crystal & case & theory & remark & result \\
\hline
cation-deficient wurtzite Al$_{0.75}$Sc$_{0.25}$N with 2.08% of cation sites vacant to compensate Zr on 6.25% of cation sites & (0001) film at -2% biaxial strain, one quasi-random Al32Sc12Zr3N48 cell & DFT-LDA & not checked against measurements & longitudinal sound velocity v$_{33}$^D 8.69 km s⁻¹ \\
unsupported 8-cation-layer ZrO$_{2}$ (001) slab cleaved from the monoclinic P21/c phase & bare & r²SCAN+rVV10 & not checked against measurements & interlayer separation Δz between cation planes 1 and 2 (plane 1 at the surface, two-face average) 2.657 Å; interlayer separation Δz between cation planes 2 and 3 (plane 1 at the surface, two-face average) 2.648 Å; interlayer separation Δz between cation planes 3 and 4 (plane 1 at the surface, two-face average) 2.638 Å; interlayer separation Δz between cation planes 4 and 5 (plane 1 at the surface, two-face average) 2.635 Å \\
methanol adsorbed on clean AlN(10$\bar{1}$0) & coverage 1.08 per nm², reacted: split into CH3O (on Al) and H (on N), 1 O-H bond opened & rev-vdW-DF2//r²SCAN+rVV10 & not checked against measurements; other products may be lower & reaction energy for chemisorption from the gas, with reaction at the surface (negative = exothermic) -2.91 eV \\
non-polar orthorhombic (Pbcn) HfO2 with Ti on 6.25% of the cation sites & clamped to the polar phase's (001) plane at -2% biaxial strain, in its own lowest orientation, one quasi-random Hf30Ti2O64 cell & r²SCAN+rVV10 & not checked against measurements & smallest pseudocubic lattice constant 4.899 Å; intermediate pseudo-cubic cell parameter 5.118 Å; longest pseudocubic axis 5.706 Å \\